DFT results

Formula, Symmetry, Case, Method, Remark, Result, experiment
orthorhombic C2HfSi, #36, "neutral Si monovacancy, 32-atom supercell, +1.5% in-plane biaxial strain, (10-10)-oriented in the ordered crystal's frame, pure-element reservoirs", PBEsol, "doubtful: the cells may differ in a second way, such as a distortion that only some of them made, so their differences needn't come from the stated change", formation energy 4.37 eV, -
ScInGa2O6, P-3m1, -, PBE, doubtful: it includes the strain energy of another functional's geometry, formation energy -2.16 eV/atom, -
monoclinic ordered In0.5Ga0.25Al0.25N, #6, "neutral N monovacancy (next to 1 Al), 32-atom supercell", PBE, -, largest shift of a host atom 0.226 Å, -
ThSbSe, P4/nmm, "neutral Sb vacancy, 24-atom cell, from the pure elements", LDA, doubtful: it includes the strain energy of another functional's geometry, formation energy 1.41 eV, -
InSbSe3, R3m, "sheet, 1 layer", rVV10, -, formation energy -0.29 eV/atom, -
γ-N4Sn3, -, "neutral Sn monovacancy (4-fold site), 28-atom supercell", mBJ, -, net spin moment of the cell 4 μB; largest spin moment on one atom 0.623 μB, -
CoNi2Si6, I4/mmm, "(100) surface, 7.6 Å film", PBE, -, density of states within about 0.2 eV of the Fermi level 0.266 states/eV per atom, -
ZrSi2, Cmcm, "(110) surface, 10.7 Å film", r2SCAN, -, work function 3.04 eV, ZrSi2 (Cmcm): work function = 3.8 eV (298 K)
GaAl4As3Sb2, R3m, -, r2SCAN, -, formation energy -0.40 eV/atom, -
CoNiAl2, P21, "(001) surface, 13.7 Å film", PBEsol, -, mean distance to the nearest neighbour 2.373 Å; distance between the film's outermost nuclei 12.94 Å; shortest distance between two atoms 2.317 Å, -
2H-MoSe2, -, "W-for-Mo substitution, sublattice concentration 1/8", r2SCAN+D3(BJ), -, lattice constant a 3.302 Å; lattice constant c 13.01 Å; mean distance from the doped site to its 6 nearest neighbours 2.526 Å; change in volume per atom 0.066 %, -
monoclinic Nb2Se3 (010) surface, #11, film thickness 5.2 Å, PBE, -, mean distance to the nearest neighbour 2.534 Å; distance between the film's outermost nuclei 4.395 Å; shortest distance between two atoms 2.486 Å, -